Calculated properties

crystal	space group	system	functional	result
CdSb2O4	C2/m	(100) surface	HSE06, with the vacuum from r2SCAN+rVV10	ionisation potential at the HSE06 level 5.36 eV; electron affinity χ calculated with HSE06 1.97 eV
SrOsO5	P21/c	(11-1) surface	band alignment in G0W0 (on r2SCAN's bands)	IP (G0W0, most stable surface) 8.00 eV; electron affinity χ at the G_0W_0 level 4.72 eV